{"formula": "vacancy-ordered double perovskite Rb2PtCl6", "case": "Ba on the Rb site (Ba_Rb), 1 out of 8", "xc": "DFT (PBE)", "remark": "doubtful: it includes the strain energy of another functional's geometry", "substitution energy E_sub [eV]": -2.16}
{"formula": "KSnO3", "sg": "P4mm", "case": "Pb on the Sn site (Pb_Sn), x_Pb = 25%", "xc": "DFT (r2SCAN)", "cell parameter a [Å]": 3.805, "c [Å]": 5.845, "average distance from the impurity site to the 5 nearest atoms [Å]": 2.120, "per-atom volume change ΔV/V_0 [%]": 2.419}
{"formula": "CoSb2Te4", "sg": "R-3m", "case": "ultrathin sheet, 1L", "xc": "rev-vdW-DF2", "near-Fermi-level density of states (DOS, window half-width ≈ 0.2 eV) [states/eV per atom]": 0.431, "spin polarization near the Fermi level [%]": 63.43, "highest spin moment of any atom [μB]": 0.828}
{"formula": "InGaAlAs3", "sg": "Imm2", "xc": "DFT (r2SCAN)", "conduction-band effective mass [mₑ]": 0.07}